Ba2O5Sc2 [P4/mmm] | GGA-PBEsol | CBM effective mass: 0.70 m0
BeZn3S4 [P-43m] | GGA-PBEsol | CBM effective mass: 0.23 m0
As4SiS8 [F-43m], at 4.5 GPa | r²SCAN | CBM effective mass: 0.34 m0
C10H10Fe [P21/c], 3 GPa | rVV10 | CBM effective mass: 2.95 m0
Sn3ZnO4 [Amm2] | r2SCAN+rVV10 | CBM effective mass: 0.34 m0
GeSi6Sn [I-4], +2.4% biaxial (100) strain at constant perpendicular cell length | r²SCAN | CBM effective mass: 0.27 m0
C9H11ClN2O [P-1], 1.5 GPa | rVV10 (remark: doubtful: the cell may not be fully relaxed) | CBM effective mass: 4.69 m0
Br2IIn [P63/mmc] | GGA-PBEsol (remark: doubtful: it relaxed to a cell whose proportions differ from the given one's by over 8%) | CBM effective mass: 0.54 m0